[SG4] La5ZnPb3 (space group P63/mcm), neutral Pb-on-Zn antisite, 36-atom cell, from the pure elements (remark: doubtful: it includes the strain energy of another functional's geometry): energy of formation = -0.85 eV
[HSE06] trigonal ZrPd2P2 (space group P-3m1, #164), neutral P on the Pd site, 30-atom cell, μi = μi(pure element) (remark: doubtful: it includes the strain energy of another functional's geometry): energy of formation = 1.79 eV
[PBEsol] orthorhombic EuHgSnS4 (space group Ama2, #40), neutral Eu vacancy, 28-atom cell, μi = μi(pure element): energy of formation = 5.40 eV
[PBEsol] cubic ScFe4Ga (space group F-43m, #216), neutral Fe vacancy, 24-atom cell, μi = μi(pure element): energy of formation = 1.84 eV